monoclinic SnCu₂S₃; r2SCAN meta-GGA; mean Bader atomic volume of copper: 13.9 Å³; mean Bader atomic volume of tin: 19.1 Å³; mean Bader atomic volume of sulfur: 24.4 Å³